Calculated properties

[DFT-r2SCAN] Sn substituting on the Si site at the (211) twin interface in C11b-type WSi2, solute coverage of one atom per 0.85 nm² (remark: not checked against measurements): Rice-Wang change in work of separation per solute atom, solute left in its as-cleaved position (negative if embrittling) = -0.50 eV, ΔW_sep (solute at its as-cleaved surface site) = -0.09 J m-2, solute segregation energy to the free surface of WSi2, substitutional bulk reference, no migration to another surface site after cleavage (negative favours segregation) = -1.65 eV
[LAK on r²SCAN geometries] GaN (P63mc) with Pb on 6.25% of the Ga sites (2.7×10²¹ cm⁻³), periodic array of neutral dopants, at the undoped r2SCAN lattice, no spin-orbit coupling (remark: not checked against measurements; its carriers are neither clearly free nor bound): E_V(doped) − E_V(undoped) with the host cores aligned = 0.033 eV, VBM spectral weight = 84 %, fraction of the valence band edge state on lead = 3.0 %, valence band edge spin splitting (minority minus majority) = 0.114 eV
[DFT (LDA)] tetragonal (P42/nmc) Hf0.25Zr0.75O2 with Ti on 3.12% of the cation sites, stress-free, one quasi-random Zr24Hf7TiO64 cell (remark: not checked against measurements): shortest edge length of the pseudo-cubic unit cell = 5.021 Å, intermediate pseudocubic lattice constant = 5.021 Å, long-axis lattice parameter of the pseudocubic cell = 5.104 Å
[PBE0-D3(BJ)//ωB97X-D3(BJ) (ωB97X-V for some structures)] the product complex of the gas-phase ligand exchange Ni(tmeda)Cl2 + Al(CH3)3 → Ni(tmeda)(CH3)Cl + Al(CH3)2Cl, triplet; tmeda: tetramethylethylenediamine (remark: not checked against measurements): ΔH_298 with respect to the isolated reactants = -99.1 kJ/mol
[r²SCAN+rVV10//rev-vdW-DF2] CH3C(CH)NC* dissociation into CH3CCH* and CN* on the Ni/Si-terminated NiSi(111) surface (remark: not checked against measurements; the surface itself rearranges): reaction energy at infinite separation of the adsorbed species = -0.66 eV
[r²SCAN+rVV10] crystalline SiO2 in the α-cristobalite form, (101) face, with 4.9 F atoms/nm², ligand transfer F* + CF3COOH → CF3COO* + HF, which hands CF3COO to a top Si atom (originally bonded to 3 O and 1 F), in-plane supercell area: 1.63 nm2 (remark: this method missed its lab check on barriers): activation barrier relative to the adsorbed state = 1.19 eV, energy of the transition state relative to the isolated reactants = 0.66 eV, reverse activation energy from the adsorbed products = 0.06 eV, overall energy barrier, desorption included (largest energy rise from any state to any later state) = 1.19 eV
[harmonic transition-state theory on r²SCAN+rVV10//rev-vdW-DF2] reaction SiH3CH3* → CH3* + SiH3* on Si-terminated tetragonal MoSi2(112) precovered with 19.4 Mo per nm², periodic surface cell of 1.24 square nanometres (remark: the same calculation in rev-vdW-DF2 missed its lab check on clean surfaces' barriers): log10 of the reactive sticking probability at 300 °C = 0.0
[HISS] silicon vacancy (V_Si) in the vicinity of the Si(001)-HfO2 interface, 1.7 Å inside the Si from Si/HfO2 interface 1 (top (001) face of Si), site with 4 bonds to Si (remark: one site in one model; the defect moves or rebonds away from this site; includes a wider rearrangement of the stack; the carrier is trapped on other atoms nearby; not converged with the cell's size; the same calculation in HSE06 missed its lab check): spacing of the (q/q−1) and (q+1/q) charge transition levels, U_eff = ε(q/q−1) − ε(q+1/q), at q = -1 = -0.25 eV
[harmonic transition-state theory on optB88-vdW//rev-vdW-DF2] reaction Ru(cod)(CO)3* → Ru(cyclo[CCH2CH2CHCHCH2CH2CH])(CO)3* + H* on Ru(0001), cod: 1,5-cyclooctadiene (remark: the same calculation in rev-vdW-DF2 missed its lab check on barriers; a ligand is bound by another atom than usual; an adsorbate's ring lies on the surface, and has nearly left its metal): log10 of the reverse rate constant in s⁻¹ at 300 °C, per site at unit coverages = 5.0
[rev-vdW-DF2//r²SCAN+rVV10] pristine monoclinic ZrO2(001), etch step CF4(g) → CF3 (on 1 O and 1 Zr) + F (on 2 Zr) (CF4 breaking its C-F bond), lateral cell size: 1.07 nm² (remark: not checked against measurements; the surface is metastable, as it has a lower form): reactant adsorption energy (negative if bound) = -0.23 eV, reaction energy from separated reactants to product = -2.83 eV
[LAK on r²SCAN geometries] amorphous In-Ga-Zn-O (In:Ga:Zn = 5:1:6), In atom (neighbours O at 2.03, 2.16, 2.17, 2.18, 2.25 and 2.36 Å; nearest metal In at 3.15 Å; 5.31 Å from the defect) at an O vacancy with one H 4.0 Å away (charge 0; as H on metal; the missing O was bonded to 4 Zn; the metals nearest to the vacant site are Zn at 1.7 Å, Zn at 1.9 Å, Zn at 2.0 Å, In at 2.5 Å and Zn at 3.2 Å) (remark: not checked against measurements; a learned potential made the glass; it may ionize in a larger cell; the isotropic part lacks core polarization; this form is never the stable one in HSE06): ¹¹⁵In Fermi contact hyperfine coupling = 82.0 MHz, principal value of A(¹¹⁵In) with the smallest magnitude = 79.0 MHz, second-strongest principal hyperfine coupling to the indium-115 nucleus = 80.0 MHz, principal ¹¹⁵In hyperfine coupling constant of greatest magnitude = 87.0 MHz
[DFT-r2SCAN] nickel (Ni) [Fm-3m, No. 225], tensile loading in the [111] direction, uniaxial stress state: true tensile stress at 1% strain = 3.55 GPa, true tensile stress at 2.5% strain = 8.46 GPa, true tensile stress at 5% strain = 15.6 GPa, true tensile stress at 7.5% strain = 21.6 GPa, true tensile stress at 10% strain = 26.3 GPa, true tensile stress at 12.5% strain = 30.0 GPa
[r²SCAN with a full core hole] amorphous Ga-Zn-O with Ga:Zn = 1:1, mean spectrum of 64 random O atoms, defect-free, 1 eV broadening, energy axis calibrated against the measured ZnO peak (remark: not checked against measurements; a learned potential made the glass): peak photoabsorption cross section in the single-peaked O K-edge spectrum = 1.06 Mb
[DD-r²SCAN] cubic BAs, Cu substitutional on B, net magnetization 1 μB (q = -1), 0 μB (q = -2) (remark: such values missed their lab check): emission linewidth at 0 K for electron capture by the -1 charge state = 0.12 eV, emission linewidth at 0 K for hole capture by the -2 charge state = 0.12 eV
[DFT-HSE06] bixbyite indium sesquioxide, In-site vacancy paired with Zr substituting for In (VIn–ZrIn), charge -1, spin 1/2, on the In site with 6 O at a mean 2.18 Å and the In site with 6 O at a mean 2.19 Å, about C1 symmetry, nucleus: In with 6 O at 2.12 to 2.22 Å, 2.16 Å from the atom with the most spin (remark: this charge is never the stable one; the isotropic part lacks core polarization): principal ¹¹⁵In hyperfine coupling constant of smallest magnitude = -116 MHz, ¹¹⁵In A-tensor principal component (middle in magnitude) = -120 MHz, A(¹¹⁵In) principal value (largest in magnitude) = -124 MHz
[DFT-PBEsol] a 5-atom Zn cluster on bare θ-TaN(0001), ending in Ta, lowest flat-lying form: shortest intracluster Zn–Zn distance = 2.59 Å, closest contact with a surface Ta atom = 2.53 Å, net Bader charge of the cluster = -1.06 e, total Hirshfeld spin moment of the cluster = 0.0 μB, adhesion energy of the cluster to the support, without cluster relaxation energy (positive = attractive) = 9.63 eV